* the reaction MoOBr2* → MoOBr* + Br* on Si-terminated Mo5Si3(110): optB88-vdW//rev-vdW-DF2 (remark: the same calculation in rev-vdW-DF2 missed its lab check) activation barrier from the adsorbed reactant 0.93 eV